Calculated properties

1. orthorhombic CaZrSi$_{2}$ (calcium zirconium silicide) (space group Amm2): MACE-MPA-0 (machine-learned potential) bulk modulus 81 GPa
2. trigonal In$_{2}$GaAs$_{3}$ (indium gallium arsenide) (space group P3m1), +4.5% biaxial strain in the (0001) plane, other dimensions held: DFT-PBEsol (remark: without LO-TO splitting) highest zone-center phonon frequency 230 cm⁻¹
3. LN-type zinc metatitanate, +0.5% uniaxial strain along [1-100]: PET-OMAD-S (machine-learned potential) volume 10.2 Å³ per atom
4. monoclinic Na$_{4}$GeO$_{3}$ (space group Cc): DFT-PBEsol formation energy -1.46 eV per atom
5. tetragonal ordered CoGa$_{0.5}$Al$_{0.5}$ (space group P4/mmm), +2% biaxial strain in the (110) plane: LAK density of states within about 0.2 eV of the Fermi level 0.446 states/eV per atom, mean Fermi velocity 2.375 10⁵ m/s, energy relative to the unstrained cell 11.54 meV/atom, mean in-plane stress, positive in tension 7.398 GPa
6. rhombohedral Zn$_{5}$Sb (zinc antimonide) (space group R32): DFT-PBE density of states within about 0.2 eV of the Fermi level 0.284 states/eV per atom
7. Cr$_{3}$Te$_{4}$ (chromium telluride), atomically thin sheet: DFT (LDA) formation energy 0.08 eV per atom
8. monoclinic Sn$_{4}$PbGe$_{3}$ (tin lead germanide) (space group Pm): DFT-PBEsol formation energy 0.09 eV per atom
9. trigonal PtBi$_{2}$ (platinum dibismuthide) (space group P-3m1), started as P-3m1: DFT (LDA) formation energy -0.21 eV per atom
10. trigonal Cd$_{2}$ZnS$_{2}$Se (space group P3m1), +0.75% biaxial strain in the (0001) plane: HSE06@PBE computed smallest direct gap 1.614 eV
11. cubic Ga$_{4}$P$_{3}$N (space group P-43m): DFT (LDA) volume 17.3 Å³ per atom
12. rhombohedral ZrSeTe (space group R3m): PBE+D3(BJ) formation energy -0.99 eV per atom
13. trigonal InGa$_{2}$Sb$_{3}$ (indium gallium antimonide) (space group P3m1): PET-OMat-S (machine-learned potential) volume 32.2 Å³ per atom
14. tetragonal Pb$_{2}$ZrNbO$_{6}$ (lead zirconium niobium oxide) (space group P4/mmm), -1.5% uniaxial strain along [110]: DFT-PBEsol mean transverse strain 0.550 %
15. hexagonal Ba$_{2}$Hf$_{2}$P$_{3}$Cl$_{3}$ (space group P-6m2): PET-MAD-S 1.6 (machine-learned potential) formation energy -1.61 eV per atom
16. orthorhombic Er$_{4}$EuFe$_{2}$B$_{7}$ (erbium europium iron boride) (space group Cmmm): PBE+U formation energy -0.01 eV per atom